compound  case  functional  work function [eV]
BaMgAg  (001) film, about 9 Å thick (on the ordered crystal's own axes), with Eu for the outermost Ba  hybrid DFT (HSE06)  2.57